DFT results

Compound	Space group	System	Functional	Remark	Result
the aqueous conversion of [TaO(NH3)(OH)3(H2O)] (distorted octahedral, singlet) to [TaO(NH3)(OH)3] (trigonal bipyramidal, singlet)	-	balanced by liquid water	r2SCAN-D4/SMD//B3LYP-D4 with no outer waters	not checked against measurements	standard Gibbs free energy change at 25 °C 6.6 kJ/mol
amorphous Si2N2O functionalized with NH2 at 1.7/nm², OH at 3.4/nm² and NH at 3.4/nm²	-	reaction O-H* + HfCl4 → O-HfCl3* + HCl, supercell area 1.18 nm², p_gas = 10 Pa	transition-state theory on r2SCAN+rVV10	this method missed its lab check on sticking probabilities; its edge-sharing tetrahedra may be unusually reactive; one patch of a glass that a learned potential made; the adsorbed by-product has given its proton to another atom; the saddle may be that of another motion; the slab has a lower form	log10 of the backward rate constant (s⁻¹) at 250 °C 10.9
monoclinic zirconium(IV) oxide	P21/c	Mo dopant on a Zr site (Mo_Zr), net magnetization 0 μB (q = +2), 1 μB (q = +1)	HISS	-	offset ΔQ of the potential energy curve minima for charge states +2 and +1 1.67 amu^½ Å; largest single-atom relaxation between charge states +2 and +1 0.16 Å
amorphous InGaZnO4 quenched at 270 K/ps	-	Zn atom (bonded to 4 O; 3.20 Å from the defect) at an O vacancy (charge +2; the missing O was bonded to 1 In, 1 Ga and 1 Zn; nearest metals Zn at 1.7 Å, In at 2.1 Å, Ga at 2.9 Å, Zn at 3.2 Å and Zn at 3.5 Å)	r²SCAN	not checked against measurements; a learned potential made the glass; includes a lasting rearrangement of the glass; without the cell's charged background, about 0.2 eV higher per unit of positive charge; with the core hole its sign may differ	initial-state ΔBE(Zn 1s) vs. the Zn mean in the defect-free film 0.71 eV; Zn 1s binding energy shift without final-state effects, relative to the same atom in the absence of the defect 0.31 eV
Si3H8* on Si-terminated Mo3Si(110)	-	-	RPBE//rev-vdW-DF2	the same calculation in rev-vdW-DF2 missed its lab check on binding energies	ΔG_ads (harmonic approximation, 200 °C, 10 Pa) 0.50 eV; ΔG_ads (harmonic approximation, 300 °C, 10 Pa) 0.80 eV; ΔG_ads (harmonic approximation, 400 °C, 10 Pa) 1.11 eV
cubic gallium monophosphide	F-43m	Cd_Ga at the (111) intrinsic stacking fault, charge state -1, relative to its bulk site on the lower-energy side of the polar fault	HSE06 on r2SCAN geometries (VASP)	not checked against measurements; uncertain by about 0.005 eV from the potential step across the fault	segregation energy in a hexagonally stacked layer 0.4 Å from the fault centre towards the cation face -0.044 eV; site energy at 2.8 Å from the fault center toward the anion face (hexagonal stacking) -0.028 eV
otherwise H-passivated Si(110) surface	-	reaction Ge2H6(g) → GeH3* + GeH3* (dissociative adsorption) at two bonded surface atoms (bare Ge and bare Ge), periodic surface cell, 1.25 nm²	transition-state theory on r2SCAN+rVV10	this method missed its lab check on barriers	log₁₀ of the first-order rate constant for reaction from the adsorbed state, in s⁻¹, at 800 °C 9.1; log₁₀ of the first-order rate constant for reaction from the adsorbed state, in s⁻¹, at 1000 °C 9.6
gaseous GeH2	-	name: germylene	ωB97M-V//ωB97X-D3(BJ)	-	Ge 4p AO contribution to the ionized MO (vertical ionization) 57 %; H 1s AO contribution to the ionized MO (vertical ionization) 20 %; Ge 4s AO contribution to the ionized MO (vertical ionization) 20 %; root-mean-square radius of the orbital emptied on vertical ionisation 1.6 Å